Calculated properties

## O vacancy near the Ge(001)/GeO<sub>2</sub> boundary (model no. 2), 1.5 Å into the Ge from interface 1, total charge +1, reaction: Ge-H-Ge → Ge-Ge + H on a nearby anion
hybrid DFT (HSE06) results
remark: one path at one site in one model; the products have a lower arrangement; not checked against measurements
reverse barrier: 1.54 eV
reaction energy, ΔE: -0.69 eV

## (001)-oriented polar orthorhombic Hf<sub>0.5</sub>Zr<sub>0.5</sub>O<sub>2</sub> (space group Pca2_1) between short-circuited oxygen-terminated RuO<sub>2</sub>(100) electrodes, 8 cation planes thick, ordered alloy, rutile RuO2 strained to fit the film, abrupt single-domain model, polarization counted from cubic fluorite, with 1/2 O removed and 1/2 F added for each outermost cation at its top interface, at the bottom electrode
PBEsol with a finer k-mesh on r2SCAN+rVV10 geometries results
remark: the same calculation in r2SCAN+rVV10 missed its lab check; an electrode reconstructed; sensitive to spin; includes any change in the interface's bonding
change in electron Schottky barrier height on polarization reversal (P away from minus toward the electrode): 1.45 eV

## m-ZrO<sub>2</sub> (-111) slab in vacuum (P21/c, 6 cation layers), with 2 H2O taken up on each face, doped with 1 Ge for Zr per 44 Å² cell, dopants in the outermost cation layer
one-shot HSE06 on r2SCAN+rVV10 orbitals and geometries results
remark: not checked against measurements; sensitive to the arrangement of H; the k-mesh can miss a band edge
ionisation potential of the dopant-side surface: 6.92 eV
ionization energy (IE) on the side opposite the dopants: 7.35 eV
electron affinity χ on the dopant side: 1.49 eV
χ (surface far from the dopants): 1.92 eV
theoretical bandgap (counting any surface states): 5.4 eV

## bare ruthenium (0001) substrate, band of the symmetric Ru-Si stretch of Si bonded to three Ru (one mode per cell) at the reacting site after the step SiH2Cl* → SiH2* + Cl* (earlier: SiH2Cl2 dissociates at its bond to Cl), 1.0 nm² cell
r2SCAN+rVV10 results
remark: not checked against measurements; two H had left the Si atom beforehand, which the equation doesn't show; the product may have lower forms
I<sub>IR</sub> per cell (E ⊥ surface): 0.1 km/mol